First-principles data

## cubic Rb<sub>4</sub>SnS<sub>4</sub> (space group P-43m, No. 215)
DFT-PBE results
electron effective mass: 0.42 m_e

## rhombohedral ordered Ge<sub>0.2</sub>Si<sub>0.8</sub> (space group R3m, No. 160), +1% (10-10) biaxial strain
GFN1-xTB (tight binding) results
electron effective mass: 0.36 m_e

## tetragonal ordered Cs<sub>0.5</sub>K<sub>0.5</sub>F (space group P4/mmm, No. 123)
DFT-PBE results
electron effective mass: 0.49 m_e

## ordered Hf<sub>0.5</sub>Zr<sub>0.5</sub>Se<sub>2</sub>, freestanding sheet, uniaxial strain ε<sub>xx</sub> = +1.5%, x ∥ shortest lattice vector
DFT (LDA) results
remark: doubtful
electron effective mass: 0.29 m_e

## sulvanite-type Cu3TaSe4 (space group P-43m)
LDA+U results
electron effective mass: 0.98 m_e

## hexagonal ordered GaSe<sub>0.5</sub>S<sub>0.5</sub> (space group P-6m2, No. 187)
rev-vdW-DF2 results
electron effective mass: 0.15 m_e

## WMoS<sub>3</sub>Se, freestanding sheet
GFN1-xTB (tight binding) results
electron effective mass: 0.53 m_e

## GaNbO4 (space group P21/c)
DFT-PBE results
remark: doubtful
electron effective mass: 1.21 m_e